second TS in the aqueous Si-N bond-breaking reaction between H3PO4 and the Si(CH3)2(NH2)-NHSiH3 cluster model of SiCN, 3 further explicit waters, etchant at 1 mol/L, associative path; at this point: H transfer / B3LYP-D4/C-PCM / Si-N bond distance (bond to the leaving group): 1.823 angstrom / absolute value of the imaginary frequency: 792 cm-1
fourth transition state in the aqueous cleavage of the Si-N bond of Si(NH2)2F-NH2 (a cluster model of silicon nitride) by acid hydrolysis with H3O⁺, 3 further explicit waters, etchant at 1 mol/L, associative path; at this point: Si-O forms / B3LYP-D4/C-PCM (remark: the vibrations don't confirm a saddle) / Si-N bond distance (bond to the leaving group): 1.938 angstrom / absolute value of the imaginary frequency: 29 cm-1 / length of the partially formed Si-O bond: 2.226 angstrom / entering group–reaction centre–leaving group angle: 81 deg
third intermediate in the aqueous cleavage of the Si-N bond of Si(NHSiH3)(NH2)2-NH2 (a cluster model of silicon nitride) by water, 3 further explicit waters, in pure water, associative path; at this point: adduct / B3LYP-D4/C-PCM / Si-N bond distance (bond to the leaving group): 2.035 angstrom / length of the new Si-O bond: 1.615 angstrom / bond angle between the newly attached and departing groups: 91 deg
fourth transition state in the aqueous cleavage of the Si-N bond of Si(OH)3-NHSiH3 (a cluster model of silicon nitride) by HO2⁻ (keeping its O-O bond), 3 further explicit waters, etchant at 1 mol/L, associative path; at this point: Si-N breaks / B3LYP-D4/C-PCM / Si-N bond distance (bond to the leaving group): 2.392 angstrom / absolute value of the imaginary frequency: 177 cm-1
the first transition state in the aqueous cleavage of the Si-N bond of SiF3-NHSiH3 (a cluster model of silicon nitride) by HCl, 3 further explicit waters, etchant at 1 mol/L, its parts already together, associative path; at this point: Si-O forms / B3LYP-D4/C-PCM / Si-N bond distance (bond to the leaving group): 1.682 angstrom / absolute value of the imaginary frequency: 119 cm-1 / length of the partially formed Si-O bond: 2.314 angstrom / entering group–reaction centre–leaving group angle: 85 deg
initial intermediate in the scission of the Si-N bond of Si(NHSiH3)3-NH2, a molecular model of silicon nitride, by H3PO4(aq), 3 further explicit waters, etchant at 1 mol/L, associative path; at this point: adduct / B3LYP-D4/C-PCM / Si-N bond distance (bond to the leaving group): 2.035 angstrom / length of the new Si-O bond: 1.822 angstrom / bond angle between the newly attached and departing groups: 175 deg
first intermediate along the pathway for aqueous Si–N cleavage by H3PO4 in SiCN modeled as the Si(NH2)3-NHSi(CH3)3 cluster, 3 further explicit waters, etchant at 1 mol/L, associative path; at this point: adduct / B3LYP-D4/C-PCM / Si-N bond distance (bond to the leaving group): 1.753 angstrom / length of the new Si-O bond: 1.923 angstrom / bond angle between the newly attached and departing groups: 90 deg
the fifth intermediate in the aqueous cleavage of the Si-N bond of Si(NH2)3-NHSiH3 (a cluster model of silicon nitride) by two HF, 3 further explicit waters, etchant at 1 mol/L, its parts already together, associative path; at this point: adduct / B3LYP-D4/C-PCM / Si-N bond distance (bond to the leaving group): 1.978 angstrom